We ran PBEsol on monoclinic Sn2GeSi5 (Pm, monoclinic) (+4.5% biaxial strain in the (100) plane) and found that its energy relative to the unstrained cell is 41.81 meV/atom and its mean in-plane stress, positive in tension is 5.739 GPa.

We ran r2SCAN on hexagonal GeSiC2 (P6_3mc, hexagonal) (remark: doubtful: it includes the strain energy of another functional's geometry) and found that its formation energy is 0.0 eV/atom.